First-principles data

* single Li adatom on a free-standing pristine InSe monolayer: r2SCAN+rVV10 (remark: this method missed its lab check; may not be converged) −ΔE_ads at the most stable site, relative to the free atom 1.59 eV, energy at the penetration transition state, referenced to the free atom -0.43 eV, energy change on moving one Li atom from the bulk to its most stable site 0.03 eV, energy change on moving one Li atom from the bulk to the transition state for crossing the sheet 1.19 eV
* amorphous Pd₈₀Si₂₀ with one added W atom, relaxed from the largest voids, mean over sites: RPBE on r2SCAN geometries (remark: the same calculation in r2SCAN missed its lab check; a learned potential made the glass; single hops understate the barrier to diffusion) minimum migration energy for one hop 0.96 eV